Simulation summary

amorphous Ga-Zn mixed oxide with a molar Ga-to-Zn ratio of 1:1, O atom (neighbours Ga at 1.85 Å (which has 4 O), Ga at 1.86 Å (3 O), Zn at 2.00 Å (5 O); 3.38 Å from the defect) at an O vacancy (charge +1; the missing O was bonded to 2 Ga and 2 Zn; nearest metals Zn at 1.9 Å, Ga at 2.0 Å, Ga at 2.5 Å, Zn at 2.6 Å and Zn at 3.1 Å) by HSE06 on r2SCAN geometries (remark: not checked against measurements; a learned potential made the glass; this form is never the stable one in HSE06) -> isotropic hyperfine interaction constant of the ¹⁷O nucleus -27.6 MHz, ¹⁷O hyperfine tensor eigenvalue closest to zero -17.6 MHz, ¹⁷O hyperfine coupling Ayy (intermediate-magnitude principal value) -17.7 MHz, principal value of A(¹⁷O) with the largest magnitude -47.6 MHz
amorphous InGaZnO4 of low density (4.75 g/cm³), O atom (neighbours Zn at 1.96 Å (which has 4 O), Zn at 2.01 Å (4 O), Zn at 2.09 Å (4 O), In at 2.15 Å (3 O); 3.47 Å from the defect) at an O vacancy holding one H (charge 0; as H on metal; the missing O was bonded to 1 In, 1 Ga and 1 Zn; nearest metals In at 1.8 Å, Zn at 2.0 Å, Ga at 2.3 Å, In at 3.7 Å and Zn at 4.1 Å) by LAK on r2SCAN geometries (remark: not checked against measurements; a learned potential made the glass; this form is never the stable one in HSE06) -> isotropic hyperfine interaction constant of the ¹⁷O nucleus -92.0 MHz, ¹⁷O hyperfine tensor eigenvalue closest to zero -76.0 MHz, ¹⁷O hyperfine coupling Ayy (intermediate-magnitude principal value) -76.0 MHz, principal value of A(¹⁷O) with the largest magnitude -124 MHz
non-crystalline In–Ga–Zn oxide with [In]:[Ga]:[Zn] = 3:2:1, O atom (neighbours In at 2.05 Å (which has 5 O), In at 2.11 Å (4 O), In at 2.16 Å (5 O), Zn at 2.42 Å (4 O); 2.49 Å from the defect) at an O vacancy holding one H (charge 0; as H on metal; the missing O was bonded to 1 In, 1 Ga and 1 Zn; nearest metals Zn at 1.9 Å, Ga at 1.9 Å, In at 2.2 Å, Ga at 3.3 Å and Ga at 3.8 Å) by DFT (r2SCAN) (remark: not checked against measurements; a learned potential made the glass; this form is never the stable one in HSE06) -> isotropic hyperfine interaction constant of the ¹⁷O nucleus -57.2 MHz, ¹⁷O hyperfine tensor eigenvalue closest to zero -44.1 MHz, ¹⁷O hyperfine coupling Ayy (intermediate-magnitude principal value) -44.2 MHz, principal value of A(¹⁷O) with the largest magnitude -83.3 MHz
non-crystalline In–Ga–Zn oxide with [In]:[Ga]:[Zn] = 4:1:1, O atom (neighbours Zn at 1.94 Å (which has 4 O), In at 2.11 Å (5 O), In at 2.17 Å (6 O), In at 2.17 Å (6 O); 2.59 Å from the defect) at interstitial H (charge 0; as H on metal; nearest metals Zn at 1.7 Å, In at 2.7 Å, In at 2.7 Å, In at 2.8 Å and In at 3.0 Å) by LAK on r2SCAN geometries (remark: a learned potential made the glass; this form is never the stable one in HSE06) -> isotropic hyperfine interaction constant of the ¹⁷O nucleus -23.0 MHz, ¹⁷O hyperfine tensor eigenvalue closest to zero -13.3 MHz, ¹⁷O hyperfine coupling Ayy (intermediate-magnitude principal value) -13.6 MHz, principal value of A(¹⁷O) with the largest magnitude -42.2 MHz
amorphous In-Ga mixed oxide with a molar In-to-Ga ratio of 1:1, O atom (neighbours Ga at 1.93 Å (which has 4 O), Ga at 1.98 Å (5 O), In at 2.26 Å (5 O), In at 2.39 Å (4 O); 4.22 Å from the defect) at an O vacancy holding one H (charge 0; as H on metal; the missing O was bonded to 2 In and 1 Ga; nearest metals Ga at 1.8 Å, In at 2.3 Å, In at 2.6 Å, In at 3.7 Å and In at 3.7 Å) by HSE06 on r2SCAN geometries (remark: not checked against measurements; a learned potential made the glass; it may ionize in a larger cell; this form is never the stable one in HSE06) -> isotropic hyperfine interaction constant of the ¹⁷O nucleus -107 MHz, ¹⁷O hyperfine tensor eigenvalue closest to zero -97.0 MHz, ¹⁷O hyperfine coupling Ayy (intermediate-magnitude principal value) -98.0 MHz, principal value of A(¹⁷O) with the largest magnitude -127 MHz
amorphous In-Ga-Zn oxide (In:Ga:Zn = 1:3:6), O atom (neighbours Zn at 1.94 Å (which has 4 O), Zn at 1.97 Å (4 O), In at 2.04 Å (4 O); 2.31 Å from the defect) at interstitial H (charge 0; as H on metal; nearest metals Zn at 1.7 Å, In at 2.3 Å, Zn at 2.5 Å, Ga at 2.6 Å and Ga at 3.2 Å) by HSE06 on r2SCAN geometries (remark: a learned potential made the glass; the structure isn't a minimum in HSE06; this form is never the stable one in HSE06) -> isotropic hyperfine interaction constant of the ¹⁷O nucleus -43.0 MHz, ¹⁷O hyperfine tensor eigenvalue closest to zero 1.0 MHz, ¹⁷O hyperfine coupling Ayy (intermediate-magnitude principal value) -1.0 MHz, principal value of A(¹⁷O) with the largest magnitude -129 MHz
non-crystalline In–Ga–Zn oxide with [In]:[Ga]:[Zn] = 1:3:2, O atom (neighbours Ga at 1.82 Å (which has 3 O), In at 2.08 Å (5 O), In at 2.14 Å (6 O); 3.2 Å from the defect) at an O vacancy holding one H (charge 0; as H on metal; the missing O was bonded to 1 In, 1 Ga and 1 Zn; nearest metals Zn at 1.8 Å, Ga at 1.8 Å, In at 2.5 Å, Ga at 3.1 Å and Zn at 3.2 Å) by DFT (r2SCAN) (remark: not checked against measurements; a learned potential made the glass; this form is never the stable one in HSE06) -> isotropic hyperfine interaction constant of the ¹⁷O nucleus -46.1 MHz, ¹⁷O hyperfine tensor eigenvalue closest to zero -36.7 MHz, ¹⁷O hyperfine coupling Ayy (intermediate-magnitude principal value) -37.0 MHz, principal value of A(¹⁷O) with the largest magnitude -64.7 MHz
amorphous In-Ga mixed oxide with a molar In-to-Ga ratio of 1:5, O atom (neighbours Ga at 1.94 Å (which has 3 O), Ga at 1.97 Å (5 O), In at 2.22 Å (6 O), In at 2.34 Å (5 O); 2.84 Å from the defect) at an O vacancy (charge +1; the missing O was bonded to 1 In and 2 Ga; nearest metals Ga at 1.5 Å, Ga at 2.5 Å, In at 2.6 Å, In at 3.4 Å and Ga at 3.6 Å) by LAK on r2SCAN geometries (remark: not checked against measurements; a learned potential made the glass; this form is never the stable one in HSE06) -> isotropic hyperfine interaction constant of the ¹⁷O nucleus -75.2 MHz, ¹⁷O hyperfine tensor eigenvalue closest to zero -66.3 MHz, ¹⁷O hyperfine coupling Ayy (intermediate-magnitude principal value) -66.7 MHz, principal value of A(¹⁷O) with the largest magnitude -92.6 MHz
amorphous In-Ga-Zn oxide (In:Ga:Zn = 2:1:1), O atom (neighbours Zn at 2.00 Å (which has 4 O), Zn at 2.04 Å (4 O), In at 2.07 Å (4 O), In at 2.43 Å (5 O); 3.27 Å from the defect) at an O vacancy (charge +1; the missing O was bonded to 2 In and 2 Zn; nearest metals In at 2.1 Å, Zn at 2.2 Å, In at 2.3 Å, Zn at 2.5 Å and Zn at 3.5 Å) by DFT (r2SCAN) (remark: not checked against measurements; a learned potential made the glass; it may ionize in a larger cell; this form is never the stable one in HSE06) -> isotropic hyperfine interaction constant of the ¹⁷O nucleus -45.0 MHz, ¹⁷O hyperfine tensor eigenvalue closest to zero -33.2 MHz, ¹⁷O hyperfine coupling Ayy (intermediate-magnitude principal value) -33.4 MHz, principal value of A(¹⁷O) with the largest magnitude -68.5 MHz
amorphous Ga-Zn mixed oxide with a molar Ga-to-Zn ratio of 2:1, O atom (neighbours Ga at 1.82 Å (which has 4 O), Ga at 1.84 Å (3 O), Zn at 2.03 Å (4 O); 3.14 Å from the defect) at an O vacancy holding one H (charge 0; as H on metal; the missing O was bonded to 3 Ga; nearest metals Ga at 1.6 Å, Ga at 1.9 Å, Ga at 2.1 Å, Ga at 3.6 Å and Ga at 3.6 Å) by HSE06 on r2SCAN geometries (remark: not checked against measurements; a learned potential made the glass; this form is never the stable one in HSE06) -> isotropic hyperfine interaction constant of the ¹⁷O nucleus -27.5 MHz, ¹⁷O hyperfine tensor eigenvalue closest to zero -17.8 MHz, ¹⁷O hyperfine coupling Ayy (intermediate-magnitude principal value) -18.3 MHz, principal value of A(¹⁷O) with the largest magnitude -46.4 MHz
amorphous Ga-Zn mixed oxide with a molar Ga-to-Zn ratio of 1:5, O atom (neighbours Zn at 1.98 Å (which has 5 O), Zn at 2.00 Å (4 O), Zn at 2.01 Å (4 O), Zn at 2.01 Å (4 O); 2.49 Å from the defect) at interstitial H (charge 0; as H on metal; nearest metals Zn at 1.8 Å, Zn at 1.8 Å, Zn at 2.7 Å, Zn at 2.9 Å and Zn at 2.9 Å) by HSE06 on r2SCAN geometries (remark: a learned potential made the glass; this form is never the stable one in HSE06) -> isotropic hyperfine interaction constant of the ¹⁷O nucleus -24.9 MHz, ¹⁷O hyperfine tensor eigenvalue closest to zero -2.1 MHz, ¹⁷O hyperfine coupling Ayy (intermediate-magnitude principal value) -2.2 MHz, principal value of A(¹⁷O) with the largest magnitude -70.5 MHz
non-crystalline In–Ga–Zn oxide with [In]:[Ga]:[Zn] = 1:1:2, O atom (neighbours Zn at 1.90 Å (which has 4 O), Zn at 1.94 Å (4 O), Zn at 2.06 Å (4 O), In at 2.28 Å (4 O); 3.19 Å from the defect) at an O vacancy holding one H (charge 0; as H on metal; the missing O was bonded to 1 In and 2 Zn; nearest metals In at 1.6 Å, Zn at 2.2 Å, Zn at 2.4 Å, Zn at 3.1 Å and Ga at 3.4 Å) by DFT (r2SCAN) (remark: not checked against measurements; a learned potential made the glass; it may ionize in a larger cell; this form is never the stable one in HSE06) -> isotropic hyperfine interaction constant of the ¹⁷O nucleus -61.5 MHz, ¹⁷O hyperfine tensor eigenvalue closest to zero -46.3 MHz, ¹⁷O hyperfine coupling Ayy (intermediate-magnitude principal value) -46.4 MHz, principal value of A(¹⁷O) with the largest magnitude -91.9 MHz